Simulation summary

compound	symmetry	functional	energy of mixing from Y2Se2Te and Y2S2Te in the Immm structure [meV/atom]
Y2SeSTe	Imm2, No. 44	MS0	12.31